Simulation summary

AsTe5 in Cmmm, (150)-oriented surface; r2SCAN+rVV10; E_vac − EF 4.7 eV
Re3B4 in P63/mmc, (0001) surface; DFT-r2SCAN; E_vac − EF 4.4 eV